Calculated properties

Q: What does r²SCAN+rVV10 give for a t-Hf0.5Zr0.5O2 (112) slab in vacuum (P42/nmc, 8 cation layers) (orientation given in the axes of a 3.6 × 3.6 × 5.2 Å cell, Hf planes alternating with Zr planes, 4 H2O per surface, in-plane cell area 37 Å²) (remark: not checked against measurements; it may have no barrier to the lower form; only metastable)?
A: The mean cation–O bond length for 3-coordinate O at the surface is 2.09 angstrom, the mean Bader charge of 3-coordinate oxygen at the surface is -1.29 e, the avg. M–OH bond length (surface OH, bound to 1 cation) is 2.17 angstrom, the mean QTAIM charge of surface OH with 1 nearest-neighbour cation is -0.69 e, the average M–OH bond length for surface OH coordinated to 3 cations is 2.36 angstrom and the average net charge from Bader analysis of surface OH attached to 3 metal centers is -0.71 e.

Q: What does B3LYP-D4/C-PCM with 12 explicit outer waters give for aqueous [Ni(C3H10N2)(H2O)4]²⁺ (octahedral, triplet, ligand bound by 2 amine N; ligand, in any protonation state: 1,3-diaminopropane)?
A: The ⟨r(Ni–N_amine)⟩ is 2.083 angstrom, the mean Ni–O(water) bond distance is 2.156 angstrom, the number of H-bonds donated by the solute to the outer waters is 8 and the number of H-bonds accepted by the solute from the outer waters is 3.

Q: What does transition-state theory on optB88-vdW//r²SCAN+rVV10 give for bis(ethylcyclopentadienyl)ruthenium adsorbed on a full inhibitor layer of ethanol (bound by EtOH → C2H5O* + ½ H2; 6.7 per nm²), less one molecule per cell, on bare W(110) (1.48 nm² cell, gas at 10 Pa) (remark: not checked against measurements; the reference layer relaxed to a lower form; with estimated vibrations)?
A: The log10 of the fractional coverage of physisorbed or chemisorbed intact molecules in equilibrium with the gas at 250 °C, not counting reactions is -8.0.

Q: What does r²SCAN on r²SCAN+rVV10 geometries give for intact adsorbed Cl2 on hydroxylated (-111) surface of monoclinic HfO2 with 2.3 terminal and 2.3 bridging OH groups per nm² (surface coverage 0.76 nm⁻²)?
A: The adsorbate-induced vacuum level shift relative to the adsorbate-free surface is 0.18 eV.

Q: What does LAK on r²SCAN geometries give for an O atom (bonded to 2 In and 2 Zn; 3.92 Å from the defect) at interstitial H (charge +1; as a hydroxyl; nearest metals In at 2.5 Å, In at 2.6 Å, In at 2.7 Å, In at 2.7 Å and In at 3.0 Å) in amorphous mixed oxide of indium, gallium and zinc in the atomic proportions 5:1:3 (remark: such values missed their lab check; a learned potential made the glass)?
A: The NQCC C_Q for ¹⁷O is -1.31 MHz.

Task: estimate the LDA on PBEsol geometries result for B randomly substituted for N in ditantalum nitride (P-3m1) (concentration 9% on the nitrogen sublattice, 3.0 per 100 sites overall).
Answer: N(EF) 0.37 states/(eV atom)

Task: estimate the HSE06 on r²SCAN geometries result for an extra Ru atom in amorphous La2Si2O7 (charge -1, Fermi level at mid-gap, mean over cells' lowest sites) (remark: not checked against measurements; a learned potential made the glass).
Answer: solution energy with a gas-phase Ru atom as reference -0.64 eV

Task: estimate the ωB97M-V/C-PCM//B3LYP-D4 with no outer waters result for the reaction [CdF(H2O)5]⁺ + F⁻ ⇌ [CdF2(H2O)4] + H2O in aqueous solution (remark: the same calculation in ωB97M-V/SMD missed its lab check).
Answer: log stability constant (log₁₀ K) at 25 °C 10.6

Task: estimate the LAK result for InMo6S8 Chevrel phase (cell and coordinates from the r²SCAN meta-GGA).
Answer: specific Sharvin conductance, (0001) plane 0.222 ×10¹⁵ S/m², specific Sharvin conductance, (10-10) plane 0.146 ×10¹⁵ S/m², specific Sharvin conductance, (11-20) plane 0.144 ×10¹⁵ S/m² and specific Sharvin conductance, (10-11) plane 0.182 ×10¹⁵ S/m²

Q: What does ωB97M-V/SMD//B3LYP-D4 with no outer waters give for the aqueous conversion of [Fe(C6H6O7)(H2O)4]⁺ (octahedral, sextet, ligand bound by 1 alcohol O and 1 carboxyl O, protonated at carboxyl O ×2) to [Fe(C6H6O7)(H2O)3]⁺ (octahedral, sextet, ligand bound by 1 alcohol O and 2 carboxyl O, protonated at carboxyl O ×2) (balanced by liquid water; ligand, in any protonation state: citrate) (remark: not checked against measurements)?
A: The Gibbs energy change under standard-state conditions at 25 °C is 2.1 kJ mol⁻¹.

Q: What does DFT-PBEsol give for beta′-AgZn?
A: The lattice parameter a is 3.1175 angstrom.
When it is measured, a = 3.162 Å (CsCl type (B2)).

Q: What does one-shot HSE06 on r²SCAN+rVV10 orbitals and geometries give for a free-standing ZrO2 slab (parent phase: non-polar orthorhombic Pbcn, orientation: (101), cation layers: 8) (indexing cell 5.0 Å × 5.6 Å × 5.2 Å, H2O uptake of 3 per 41 Å² per side) (remark: not checked against measurements; the Pbcn crystal isn't quite a minimum; sensitive to the arrangement of H; the k-mesh can miss a band edge)?
A: The electron affinity E_vac − EC (bulk EC, avg. of both faces) is 1.09 eV.

Q: What does harmonic transition-state theory on optB88-vdW//rev-vdW-DF2 give for SiClOCH(CH2N(CH3)2)(CH3)(ad) → dmap(ad) + SiCl(ad) on the Ni/Si termination of NiSi(111) (dmap: 1-dimethylamino-2-propoxide) (remark: the same calculation in rev-vdW-DF2 missed its lab check on barriers; the saddle has no imaginary mode on a rigid slab; the barrier may be too low, as DFT didn't follow the whole path)?
A: The log10 of the rate constant of the forward reaction in s⁻¹ at 200 °C is 9.2, the log10 of the rate constant of the forward reaction in s⁻¹ at 300 °C is 9.8, the log10 of the rate constant of the forward reaction in s⁻¹ at 400 °C is 10.2 and the log10 of the site-normalized backward rate constant in s⁻¹ at unit coverages, 300 °C is 5.5.

Task: estimate the ωB97X-D3(BJ) result for gaseous S(O)H (name: hydridooxosulfur).
Answer: R_S–O 1.497 angstrom, R_S–H 1.368 angstrom and ∠H–S–O 104 °

Q: What does r²SCAN+rVV10 give for a C atom (bonded to 3 H and P; one of 3 alike) of intact adsorbed PMe3 on bare Cu(111) (coverage 1.14 per nm²)?
A: The bond distance R(C–H) is 1.09 angstrom, the bond distance R(C–P) is 1.83 angstrom and the height above the topmost non-hydrogen atom of the adsorbate-free surface is 3.2 angstrom.

Q: What does DFT (r2SCAN) give for interstitial N at the metastable form of the coincidence interface of C54 TiSi2(001) with N-terminated wurtzite AlN(000-1) (solute density one per 0.79 nm², 4:9 coincidence cell, 0.1° rotation, AlN strained by 2.5% and 1.9%, cell setting with a shortest and c longest) (remark: not checked against measurements; an idealized interface, with no sites tried inside the AlN; the clean interface may be only metastable; the conductor would break within itself first)?
A: The free-surface segregation energy from an interstitial site in bulk TiSi2 (negative if bound), solute on the TiSi2 fracture surface is -2.32 eV.

Q: What does DFT-PBEsol give for wz-Al0.67Sc0.33N with a cation-site La concentration of 8.33% ((0001) epitaxial film, -3% biaxial strain, alloy modeled by one Al28Sc16La4N48 SQS, polarization reversal of 48 formula units along the lowest path found without constraints) (remark: not checked against measurements)?
A: The polarization reversal barrier is 53.2 meV per formula unit.

Q: What does DFT-PBEsol give for monoclinic (P21/c) HfO2 with Sn on 6.25% of the cation sites and uncompensated vacancies on 1.56% of the O sites (stress-free, one quasi-random Hf30Sn2O63 cell) (remark: not checked against measurements)?
A: The average clamped static dielectric constant is 19.0, the tr(ε∞)/3 is 5.09, the smallest principal static relative permittivity, strain-clamped is 15.6, the middle eigenvalue of the static dielectric tensor at fixed strain is 19.8 and the maximum principal static dielectric constant, strain-clamped is 21.7.

Task: estimate the optB88-vdW//rev-vdW-DF2 result for NO(ads) on tetragonal MoSi2(112), Si termination (1.24 nm² of surface per periodic cell) (remark: not checked against measurements; the surface itself rearranges; at best metastable in rev-vdW-DF2; lies above a mixture of thinner and denser layers in rev-vdW-DF2).
Answer: average binding energy per adsorbate at 8.1 per nm², with negative meaning bound -2.54 eV

Task: estimate the DFT (r2SCAN) result for an O vacancy next to 2 N incorporated in place of 2 O near the interface of an amorphous SiO2 film on amorphous InGaZnO4 in model 2 (0.4 Å from interface 1 on the amorphous SiO2 side) (remark: one site in one model; shallow levels aren't counted; a nearby site is lower; a lower state of another sort isn't counted; includes a wider rearrangement of the stack).
Answer: stable charge state q at EF = EV (amorphous InGaZnO4) 1 e and stable charge state at the CBM of amorphous InGaZnO4 0.00 e

Q: What does hybrid DFT (HSE06) give for wz-AlN with a cation-site Sc concentration of 27.1% (fully relaxed, single Al35Sc13N48 SQS)?
A: The c-axis longitudinal speed of sound under open-circuit conditions is 9.25 km/s.

Q: What does HSE06 (partly with r²SCAN force constants) + T-matrix and Boltzmann transport give for an interstitial iron atom in cubic diamond (carbon) (defect charge -1, spin moment 1 μB, 1×10²⁰ defects per cm³, phonon-electron scattering not included) (remark: the same calculation in r2SCAN missed its lab check on dopants that give free carriers; leaves out scattering by the defect's spin or reorientation; rough, as its spin state depends on the k-points)?
A: The average defect scattering rate of 4 THz phonons from the force-constant difference alone is 18 ns⁻¹, the average defect scattering rate of 6 THz phonons from the force-constant difference alone is 560 ns⁻¹, the average defect scattering rate of 8 THz phonons from the force-constant difference alone is 140 ns⁻¹, the average defect scattering rate of 12 THz phonons from the force-constant difference alone is 140 ns⁻¹, the average defect scattering rate of 16 THz phonons from the force-constant difference alone is 240 ns⁻¹ and the average defect scattering rate of 24 THz phonons from the force-constant difference alone is 200 ns⁻¹.

Task: estimate the PBEsol ΔSCF on r²SCAN+rVV10 geometries result for an O atom (bonded to N and Si of the surface) of reacted atomic O (turned into H2NO (with NH2 from the slab, on Si)) on β-Si3N4(0001) surface with 6.0 NH2 and 6.0 NH groups per nm² (surface coverage 0.67 nm⁻²) (remark: not checked against measurements; other products may be lower).
Answer: O 1s BE shift from O with 2 bonded H neighbors in H2O vapor -3.45 eV

Task: estimate the DD-r²SCAN result for an interstitial nitrogen atom in silicon (lowest-energy structure taken separately for each charge).
Answer: minimum principal component of the elastic dipole tensor, charge state +1, Fermi level at the valence band maximum (positive for expansion) -8.4 eV, elastic dipole tensor, middle principal component, q = +1, EF at VBM, positive if the defect expands the lattice 6.0 eV and largest elastic dipole eigenvalue at charge +1, Fermi energy at the valence-band maximum (positive if the lattice expands) 13.8 eV